Formula & Symmetry & Case & Theory & Calculated bandgap [eV] \\
\hline
C$_2$H$_6$Zn & P2$_1$/c & at 4 GPa & HSE06+D3 & 5.18 \\